First-principles data

Q: What does r2SCAN give for Cr on Mg's site in MgO (Fm-3m) (net spin 3 μB at charge +1 and 4 μB at charge 0) (remark: such energies were too low in their lab check)?
A: The vertical photoluminescence energy for electron capture at charge +1 is 0.07 eV, the vertical optical ionization energy, electron to the conduction band, initial charge state 0 is 3.20 eV, the Eem^vert (h⁺ capture, initial q = 0) is 2.49 eV and the vertical optical transition energy for hole ionization at q = +1 is 5.62 eV.

Task: estimate the DD-r2SCAN result for the Be–vacancy pair (Be_{C}–V_{C}) in carbon (C) (Fd-3m) (M_tot = 0 μ_B at q = 0, M_tot = 1 μ_B at q = -1) (remark: such values missed their lab check).
Answer: vertical photoluminescence energy for electron capture at charge 0 3.29 eV, vertical optical ionization energy, electron to the conduction band, initial charge state -1 3.84 eV, Eem^vert (h⁺ capture, initial q = -1) 1.75 eV and vertical optical transition energy for hole ionization at q = 0 2.29 eV

Q: What does r2SCAN give for Tc replacing Si in alpha-quartz silicon(IV) oxide (M_tot = 3 μ_B at q = 0, M_tot = 4 μ_B at q = -1) (remark: such energies were too low in their lab check)?
A: The vertical photoluminescence energy for electron capture at charge 0 is 0.88 eV, the vertical optical ionization energy, electron to the conduction band, initial charge state -1 is 3.84 eV, the Eem^vert (h⁺ capture, initial q = -1) is 2.77 eV and the vertical optical transition energy for hole ionization at q = 0 is 5.72 eV.

Task: estimate the HSE06 result for the Mg–vacancy complex (Mg_{Hf}–V_{O}) in monoclinic hafnium(IV) oxide (at the O site with 3 Hf neighbors (average distance 2.08 Å), spin moment 0 μB in the 0 charge state and 1 μB in the -1 charge state, with the 0 charge state in a metastable structure) (remark: the host also self-traps holes; such energies were too low in their lab check).
Answer: Eem^vert (h⁺ capture, initial q = -1) 3.21 eV and vertical optical transition energy for hole ionization at q = 0 5.58 eV

Task: estimate the HISS result for the Ca–Mn complex (Ca_{Ga}–Mn_{Ga}) in α-gallium mononitride (M_tot = 2 μ_B at q = +1, M_tot = 3 μ_B at q = 0) (remark: such values missed their lab check).
Answer: vertical photoluminescence energy for electron capture at charge +1 2.40 eV, vertical optical ionization energy, electron to the conduction band, initial charge state 0 3.87 eV, Eem^vert (h⁺ capture, initial q = 0) 0.19 eV and vertical optical transition energy for hole ionization at q = +1 1.66 eV

Q: What does HISS give for Au on Hf's site in HfZrO4 (Pc) (net spin 1 μB at charge 0 and 0 μB at charge -1) (remark: such values missed their lab check)?
A: The vertical photoluminescence energy for electron capture at charge 0 is 3.30 eV and the vertical optical ionization energy, electron to the conduction band, initial charge state -1 is 5.80 eV.

Task: estimate the HSE06 result for Co replacing Al in wurtzite aluminium nitride (M_tot = 5 μ_B at q = +1, M_tot = 4 μ_B at q = 0) (remark: such energies were too low in their lab check).
Answer: vertical photoluminescence energy for electron capture at charge +1 4.48 eV, vertical optical ionization energy, electron to the conduction band, initial charge state 0 5.55 eV and vertical optical transition energy for hole ionization at q = +1 1.12 eV

Q: What does HSE06 give for Mo replacing Zn in wurtzite zinc monoxide (M_tot = 1 μ_B at q = +3, M_tot = 2 μ_B at q = +2) (remark: such energies were too low in their lab check)?
A: The vertical photoluminescence energy for electron capture at charge +3 is 0.38 eV, the vertical optical ionization energy, electron to the conduction band, initial charge state +2 is 2.43 eV, the Eem^vert (h⁺ capture, initial q = +2) is 0.11 eV and the vertical optical transition energy for hole ionization at q = +3 is 2.17 eV.

Task: estimate the DD-r2SCAN result for an Y-site vacancy in C-type yttrium sesquioxide (yttrium site having 6 oxygen neighbours, mean distance 2.28 Å, excess of spin-up over spin-down worth 3 μB at charge +2 and 2 μB at charge +1) (remark: the spin is unsure; the host also self-traps holes; such values missed their lab check).
Answer: Eem^vert (h⁺ capture, initial q = +1) 0.16 eV and vertical optical transition energy for hole ionization at q = +2 2.89 eV

Task: estimate the r2SCAN result for the C–Ti complex (C_{Si}–Ti_{Si}) in beta-trisilicon tetranitride (M_tot = 1 μ_B at q = +1, M_tot = 0 μ_B at q = 0, metastable state at q = 0) (remark: such energies were too low in their lab check).
Answer: vertical photoluminescence energy for electron capture at charge +1 3.54 eV and vertical optical transition energy for hole ionization at q = +1 1.45 eV

Q: What does HSE06 give for Pt replacing Al in alpha-aluminum(III) oxide (R-3c) (M_tot = 1 μ_B at q = 0, M_tot = 2 μ_B at q = -1) (remark: such energies were too low in their lab check)?
A: The vertical photoluminescence energy for electron capture at charge 0 is 1.62 eV, the vertical optical ionization energy, electron to the conduction band, initial charge state -1 is 4.98 eV, the Eem^vert (h⁺ capture, initial q = -1) is 3.13 eV and the vertical optical transition energy for hole ionization at q = 0 is 6.49 eV.

Task: estimate the HSE06 result for As replacing O in monoclinic zirconium(IV) oxide (P2_1/c) (at the O site with 3 Zr neighbors (average distance 2.09 Å), spin moment 0 μB in the +5 charge state and 1 μB in the +4 charge state, with the +4 charge state in a metastable structure) (remark: it has rearranged away from the named sites; one charge is never the lowest (negative U); such energies were too low in their lab check).
Answer: vertical photoluminescence energy for electron capture at charge +5 1.30 eV and vertical optical ionization energy, electron to the conduction band, initial charge state +4 3.32 eV

Task: estimate the HISS result for N at an interstitial site in 3C-carborundum (M_tot = 0 μ_B at q = +1, M_tot = 1 μ_B at q = 0) (remark: the spin is unsure; such values missed their lab check).
Answer: vertical photoluminescence energy for electron capture at charge +1 0.95 eV, vertical optical ionization energy, electron to the conduction band, initial charge state 0 1.96 eV, Eem^vert (h⁺ capture, initial q = 0) 0.79 eV and vertical optical transition energy for hole ionization at q = +1 1.80 eV

Q: What does DD-r2SCAN give for Hg replacing Ti in rutile titanium(IV) oxide (P4_2/mnm) (M_tot = 0 μ_B at q = +2, M_tot = 1 μ_B at q = +1) (remark: one charge is never the lowest (negative U); depends on the cell's size; the host also self-traps holes; such values missed their lab check)?
A: The Eem^vert (h⁺ capture, initial q = +1) is 0.06 eV and the vertical optical transition energy for hole ionization at q = +2 is 1.98 eV.

Q: What does HISS give for C replacing O in hexagonal lanthanum sesquioxide (M_tot = 2 μ_B at q = 0, M_tot = 1 μ_B at q = -1) (remark: such values missed their lab check)?
A: The vertical photoluminescence energy for electron capture at charge 0 is 1.41 eV and the vertical optical ionization energy, electron to the conduction band, initial charge state -1 is 2.97 eV.

Q: What does r2SCAN give for Fe on Hf's site in HfSiO4 (I41/amd) (net spin 7 μB at charge +1 and 6 μB at charge 0, in a metastable form at charge 0) (remark: one charge would lose its carrier to a band; depends on the cell's size; such energies were too low in their lab check)?
A: The vertical photoluminescence energy for electron capture at charge +1 is 5.78 eV and the vertical optical transition energy for hole ionization at q = +1 is 0.21 eV.